First-principles data

reaction Ru(EtCp)(dmpd)* → Ru(EtCp)* + dmpd* on Ru(0001) precovered with 7.5 CO per nm², 1.59 nm² cell, dmpd: 2,4-dimethylpentadienyl
functional: harmonic transition-state theory on RPBE//rev-vdW-DF2
remark: the barrier may be too high, as the path starts above the reactants' lowest state; DFT didn't follow the whole path; may be too fast, as any rise to the separated fragments isn't counted; the reactant is unbound in this method, so this means little
log10 of the forward rate constant in s⁻¹ (200 °C): -7.4
log10 of the forward rate constant in s⁻¹ (300 °C): -4.0
log10 of the forward rate constant in s⁻¹ (400 °C): -1.5

reaction RhCp(CO)2* → Rh(cyclo[CCHCHCHCH])(CO)2* + H* on Rh(211) precovered with 1.7 (Cp) per nm², 1.78 nm² cell
functional: harmonic transition-state theory on r²SCAN+rVV10//rev-vdW-DF2
remark: the same calculation in rev-vdW-DF2 missed its lab check on clean surfaces' barriers; the layer rearranges into a higher form than its reference, and a lower one may exist; an adsorbate's ring lies on the surface, and has nearly left its metal; the search may have missed a lower arrangement of the layer; the barrier may be too low, as DFT didn't follow the whole path; DFT didn't follow the whole path; the saddle is mainly another motion than the bond's breaking; the slab's lower magnetic state isn't used; may be too fast, as any rise to the separated fragments isn't counted
log10 of the forward rate constant in s⁻¹ (200 °C): 7.6
log10 of the forward rate constant in s⁻¹ (300 °C): 8.7
log10 of the forward rate constant in s⁻¹ (400 °C): 9.4

loss of one H atom from adsorbed CH₃C(CH₂)CH₃ to the surface, forming CH₃C(CH₂)CH₂* and H*, on Al-terminated NiAl(100)
functional: harmonic transition-state theory on RPBE//rev-vdW-DF2
log10 of the forward rate constant in s⁻¹ (200 °C): 1.4
log10 of the forward rate constant in s⁻¹ (300 °C): 3.3
log10 of the forward rate constant in s⁻¹ (400 °C): 4.7
log10 of the backward rate constant in s⁻¹ (300 °C, per site at unit coverages): 0.3
log10 of the reaction probability per collision from the gas (300 °C): -8.3

the reaction MoO2Cl2* → MoO2Cl* + Cl* on Mo(321) precovered with 7.2 CO per nm², 1.11 nm² cell
functional: harmonic transition-state theory on rev-vdW-DF2
remark: this method missed its lab check on clean surfaces' barriers; the layer rearranges into a higher form than its reference, and a lower one may exist; it may split as it lands; the barrier may be too high, as the path starts above the reactants' lowest state; the surface itself rearranges; may be too fast, as any rise to the separated fragments isn't counted
log10 of the forward rate constant in s⁻¹ (200 °C): 6.7
log10 of the forward rate constant in s⁻¹ (300 °C): 7.8
log10 of the forward rate constant in s⁻¹ (400 °C): 8.6

CHCHC* → CHC* + CH* on Ir(211) precovered with 5.5 O atoms/nm², 1.09 nm² cell
functional: harmonic transition-state theory on rev-vdW-DF2
remark: this method missed its lab check on clean surfaces' barriers
log10 of the forward rate constant in s⁻¹ (200 °C): -1.6
log10 of the forward rate constant in s⁻¹ (300 °C): 1.0
log10 of the forward rate constant in s⁻¹ (400 °C): 2.8
log10 of the backward rate constant in s⁻¹ (300 °C, per site at unit coverages): -2.5

SiF₄* → SiF₃* + F* on Co/Si-terminated CoSi₂(110)
functional: harmonic transition-state theory on rev-vdW-DF2
remark: this method missed its lab check on barriers
log10 of the forward rate constant in s⁻¹ (200 °C): 2.6
log10 of the forward rate constant in s⁻¹ (300 °C): 4.2
log10 of the forward rate constant in s⁻¹ (400 °C): 5.3
log10 of the backward rate constant in s⁻¹ (300 °C, per site at unit coverages): 0.8
log10 of the reaction probability per collision from the gas (300 °C): -9.0

Langmuir–Hinshelwood step HCl* + O* → OH* + Cl* on Al-terminated Ni₂Al₃(101̄1)
functional: harmonic transition-state theory on RPBE//rev-vdW-DF2
log10 of the forward rate constant in s⁻¹ (200 °C, per site at unit coverages): 10.9
log10 of the forward rate constant in s⁻¹ (300 °C, per site at unit coverages): 11.0
log10 of the forward rate constant in s⁻¹ (400 °C, per site at unit coverages): 11.1
log10 of the backward rate constant in s⁻¹ (300 °C, per site at unit coverages): -0.4

reaction Al(C2H5)2(dmap)* → Al(C2H5)(dmap)* + C2H5* on Al/Cu-terminated η2-CuAl(001) (axes b < c < a), dmap: 1-dimethylamino-2-propoxide
functional: harmonic transition-state theory on rev-vdW-DF2
remark: this method missed its lab check on barriers; the barrier may be too low, as DFT didn't follow the whole path; the barrier may be far too high, as the path may not begin at the reactant's lowest pose
log10 of the forward rate constant in s⁻¹ (200 °C): 7.9
log10 of the forward rate constant in s⁻¹ (300 °C): 8.9
log10 of the forward rate constant in s⁻¹ (400 °C): 9.5
log10 of the backward rate constant in s⁻¹ (300 °C, per site at unit coverages): 5.8
log10 of the reaction probability per collision from the gas (300 °C): 0.0

the reaction MoOBr2* → MoOBr* + Br* on Mo/Si-terminated tetragonal MoSi2(110)
functional: harmonic transition-state theory on r²SCAN+rVV10//rev-vdW-DF2
remark: the same calculation in rev-vdW-DF2 missed its lab check on barriers
log10 of the forward rate constant in s⁻¹ (200 °C): 4.7
log10 of the forward rate constant in s⁻¹ (300 °C): 6.2
log10 of the forward rate constant in s⁻¹ (400 °C): 7.2
log10 of the backward rate constant in s⁻¹ (300 °C, per site at unit coverages): 7.0

reaction Hf(NH3)Cp2* → HfCp2* + NH3* on Hf/N-terminated HfN(100)
functional: harmonic transition-state theory on rev-vdW-DF2
remark: this method missed its lab check on barriers; the saddle has no imaginary mode on a rigid slab
log10 of the forward rate constant in s⁻¹ (200 °C): 10.6
log10 of the forward rate constant in s⁻¹ (300 °C): 11.0
log10 of the forward rate constant in s⁻¹ (400 °C): 11.3
log10 of the backward rate constant in s⁻¹ (300 °C, per site at unit coverages): 6.6

ZrHF₃* → ZrF₃* + H* on the Al-terminated D0₂₃ ZrAl₃(110) surface
functional: harmonic transition-state theory on optB88-vdW//rev-vdW-DF2
remark: the same calculation in rev-vdW-DF2 missed its lab check on barriers
log10 of the forward rate constant in s⁻¹ (200 °C): 5.9
log10 of the forward rate constant in s⁻¹ (300 °C): 7.3
log10 of the forward rate constant in s⁻¹ (400 °C): 8.3
log10 of the backward rate constant in s⁻¹ (300 °C, per site at unit coverages): 11.4

splitting of adsorbed Al(CH₃CH(CH₂)CH₃)F₂ into surface-bound Al(CH₃CH(CH₂)CH₃)F and one fluorine adatom on the Al/Ru-terminated (110) face of RuAl
functional: harmonic transition-state theory on rev-vdW-DF2
remark: this method missed its lab check on barriers
log10 of the forward rate constant in s⁻¹ (200 °C): 7.1
log10 of the forward rate constant in s⁻¹ (300 °C): 8.2
log10 of the forward rate constant in s⁻¹ (400 °C): 8.9
log10 of the reaction probability per collision from the gas (300 °C): 0.0